Relaxed structures from a DFT study of these cases:
- Pd in place of one Si atom in the top plane of the Si/Ti-terminated C54-TiSi2(131) surface; axes a < b < c
- Pd in place of one Si atom 0.5 Å below the Si/Ti-terminated C54-TiSi2(131) surface; axes a < b < c
- Pd in place of one Si atom 2.8 Å below the Si/Ti-terminated C54-TiSi2(131) surface; axes a < b < c
- Pd in place of one Si atom 4.6 Å below the Si/Ti-terminated C54-TiSi2(131) surface; axes a < b < c

They can include metastable forms, forms that only their symmetry keeps from distorting, and reference structures, such as a clean host or a free molecule. Many lattices were held, and may come from another functional. Learned potentials proposed many of the starting structures, and made any amorphous part.

A slab (1 Pd, 39 Si and 20 Ti atoms), relaxed in rev-vdW-DF2 with the first 18 atoms held:
60
Lattice="8.3057 0 0 -4.139 8.8658 0 0 0 23.3" pbc="T T F"
Si -1.577 3.965 5.5
Si 1.216 3.954 5.54
Ti 3.972 3.96 5.52
Ti -2.25 8.393 5.52
Si 0.507 8.398 5.5
Si 3.299 8.387 5.54
Si 0.493 1.588 6.075
Si 3.285 1.577 6.115
Ti 6.042 1.582 6.095
Ti -0.18 6.015 6.095
Si 2.576 6.021 6.075
Si 5.368 6.01 6.115
Ti -0.194 3.316 7.821
Si 2.562 3.321 7.801
Si 5.355 3.31 7.841
Si -0.868 7.743 7.841
Ti 1.889 7.749 7.821
Si 4.646 7.754 7.801
Si 4.608 0.957 8.325
Si -1.615 5.391 8.319
Ti 1.865 0.94 8.363
Si 7.42 0.933 8.387
Si 1.199 5.365 8.38
Ti 3.944 5.375 8.365
Si 1.185 2.66 10.131
Ti 3.946 2.674 10.107
Si 6.705 2.668 10.089
Ti -2.269 7.108 10.104
Si 0.487 7.106 10.095
Si 3.272 7.098 10.137
Si 0.472 0.295 10.682
Si 3.257 0.296 10.694
Ti 6.01 0.295 10.687
Ti -0.216 4.727 10.674
Si 2.539 4.744 10.668
Si 5.327 4.74 10.676
Ti -0.227 2.035 12.403
Si 2.516 2.043 12.374
Si 5.33 2.021 12.424
Si -0.886 6.441 12.429
Si 4.626 6.492 12.391
Ti 1.874 6.476 12.453
Si -1.64 4.067 12.933
Ti 3.92 4.1 12.958
Si 0.456 8.514 12.975
Si 1.183 4.074 13.05
Ti -2.256 8.53 13.052
Si 3.328 8.51 13.112
Ti -2.301 5.802 14.622
Si 0.336 5.935 14.646
Ti 3.9 1.431 14.654
Si 1.126 1.452 14.7
Si 6.567 1.474 14.656
Si 3.311 5.853 14.718
Ti -0.3 3.492 15.219
Si 2.5 3.553 15.219
Ti 1.843 7.91 15.231
Si 5.22 3.518 15.275
Si -3.67 7.922 15.378
Pd -1.015 7.917 15.577

A slab (1 Pd, 39 Si and 20 Ti atoms), relaxed in rev-vdW-DF2 with the first 18 atoms held:
60
Lattice="8.3057 0 0 -4.139 8.8658 0 0 0 23.3" pbc="T T F"
Si -1.577 3.965 5.5
Si 1.216 3.954 5.54
Ti 3.972 3.96 5.52
Ti -2.25 8.393 5.52
Si 0.507 8.398 5.5
Si 3.299 8.387 5.54
Si 0.493 1.588 6.075
Si 3.285 1.577 6.115
Ti 6.042 1.582 6.095
Ti -0.18 6.015 6.095
Si 2.576 6.021 6.075
Si 5.368 6.01 6.115
Ti -0.194 3.316 7.821
Si 2.562 3.321 7.801
Si 5.355 3.31 7.841
Si -0.868 7.743 7.841
Ti 1.889 7.749 7.821
Si 4.646 7.754 7.801
Si 4.61 0.956 8.328
Si -1.613 5.392 8.322
Ti 1.864 0.941 8.364
Si 7.423 0.932 8.386
Si 1.199 5.365 8.383
Ti 3.948 5.374 8.361
Si 1.193 2.662 10.137
Ti 3.948 2.672 10.115
Si 6.713 2.664 10.102
Ti -2.275 7.111 10.108
Si 0.483 7.105 10.091
Si 3.267 7.097 10.126
Si 0.457 0.31 10.668
Si 3.259 0.298 10.69
Ti 6.015 0.29 10.684
Ti -0.208 4.724 10.672
Si 2.549 4.739 10.664
Si 5.337 4.733 10.673
Si 5.357 2.005 12.445
Si 2.528 2.051 12.429
Si -0.895 6.444 12.424
Ti 1.874 6.477 12.429
Si 4.63 6.463 12.39
Ti -0.189 2.023 12.467
Si -1.635 4.055 12.92
Si 0.436 8.516 12.946
Si 1.181 4.1 13.017
Ti 3.939 4.091 12.985
Ti -2.284 8.537 12.954
Si 3.293 8.497 13.041
Si 0.331 5.922 14.602
Ti 3.923 1.362 14.665
Ti -2.281 5.749 14.654
Si 6.718 1.382 14.751
Si 3.238 5.771 14.757
Si 2.438 3.41 15.132
Pd 1.107 1.291 15.212
Ti -0.3 3.532 15.198
Si 4.616 7.824 15.164
Ti 1.805 7.874 15.22
Si 5.294 3.425 15.268
Si -1.161 8.002 15.35

A slab (1 Pd, 39 Si and 20 Ti atoms), relaxed in rev-vdW-DF2 with the first 18 atoms held:
60
Lattice="8.3057 0 0 -4.139 8.8658 0 0 0 23.3" pbc="T T F"
Si -1.577 3.965 5.5
Si 1.216 3.954 5.54
Ti 3.972 3.96 5.52
Ti -2.25 8.393 5.52
Si 0.507 8.398 5.5
Si 3.299 8.387 5.54
Si 0.493 1.588 6.075
Si 3.285 1.577 6.115
Ti 6.042 1.582 6.095
Ti -0.18 6.015 6.095
Si 2.576 6.021 6.075
Si 5.368 6.01 6.115
Ti -0.194 3.316 7.821
Si 2.562 3.321 7.801
Si 5.355 3.31 7.841
Si -0.868 7.743 7.841
Ti 1.889 7.749 7.821
Si 4.646 7.754 7.801
Si 4.61 0.958 8.327
Si -1.619 5.385 8.325
Ti 1.864 0.946 8.356
Si 7.422 0.941 8.401
Si 1.199 5.361 8.376
Ti 3.946 5.369 8.357
Si 1.187 2.669 10.134
Ti 3.947 2.685 10.093
Ti -2.265 7.111 10.106
Si 0.487 7.083 10.091
Si 3.287 7.077 10.123
Si 6.663 2.67 10.162
Ti 6.031 0.244 10.656
Si 0.467 0.317 10.652
Si 3.274 0.298 10.695
Ti -0.216 4.727 10.688
Si 2.554 4.736 10.684
Si 5.338 4.735 10.716
Ti -0.178 2.051 12.43
Si 2.644 2.058 12.378
Ti 1.875 6.469 12.44
Si 4.641 6.519 12.393
Pd 5.364 2.073 12.497
Si -0.875 6.475 12.454
Si 0.451 8.535 12.935
Si -1.616 4.153 12.967
Si 3.277 8.517 13.023
Ti -2.294 8.564 12.957
Si 1.217 4.079 13.076
Ti 3.883 4.217 13.068
Si 6.593 1.455 14.624
Si 1.214 1.433 14.692
Ti 3.915 1.435 14.683
Ti -2.3 5.892 14.668
Si 0.36 5.909 14.687
Si 3.248 5.941 14.758
Ti -0.248 3.475 15.236
Si 5.358 3.526 15.184
Ti 1.795 7.939 15.24
Si 2.45 3.526 15.296
Si -3.688 7.996 15.261
Si -0.965 7.977 15.262

A slab (1 Pd, 39 Si and 20 Ti atoms), relaxed in rev-vdW-DF2 with the first 18 atoms held:
60
Lattice="8.3057 0 0 -4.139 8.8658 0 0 0 23.3" pbc="T T F"
Si -1.577 3.965 5.5
Si 1.216 3.954 5.54
Ti 3.972 3.96 5.52
Ti -2.25 8.393 5.52
Si 0.507 8.398 5.5
Si 3.299 8.387 5.54
Si 0.493 1.588 6.075
Si 3.285 1.577 6.115
Ti 6.042 1.582 6.095
Ti -0.18 6.015 6.095
Si 2.576 6.021 6.075
Si 5.368 6.01 6.115
Ti -0.194 3.316 7.821
Si 2.562 3.321 7.801
Si 5.355 3.31 7.841
Si -0.868 7.743 7.841
Ti 1.889 7.749 7.821
Si 4.646 7.754 7.801
Si 4.617 0.944 8.317
Ti 3.937 5.38 8.345
Ti 1.87 0.94 8.395
Si 7.414 0.936 8.408
Si -1.653 5.355 8.409
Si 1.19 5.371 8.39
Ti 3.927 2.632 10.083
Si 1.188 2.695 10.143
Si 6.688 2.683 10.111
Si 0.476 7.118 10.09
Si 3.271 7.113 10.14
Ti -2.271 7.197 10.11
Si 3.263 0.312 10.727
Ti 6 0.3 10.706
Si 0.444 0.352 10.7
Ti -0.192 4.743 10.703
Si 2.652 4.769 10.707
Pd 5.337 4.749 10.779
Si 2.529 2.085 12.396
Ti 1.843 6.501 12.446
Si 4.604 6.522 12.423
Si 5.333 2.044 12.46
Ti -0.223 2.065 12.479
Si -0.932 6.483 12.453
Si -1.689 4.117 12.921
Si 0.424 8.547 12.98
Ti -2.308 8.59 12.993
Si 1.189 4.103 13.079
Ti 3.899 4.127 13.084
Si 3.265 8.531 13.078
Ti 3.915 1.432 14.694
Si 6.564 1.459 14.694
Ti -2.313 5.849 14.68
Si 0.331 5.908 14.682
Si 3.248 5.909 14.744
Si 1.194 1.433 14.752
Ti -0.289 3.486 15.256
Si 2.47 3.527 15.285
Si 5.278 3.525 15.326
Ti 1.775 7.92 15.261
Si -3.694 7.973 15.28
Si -1.003 7.974 15.299
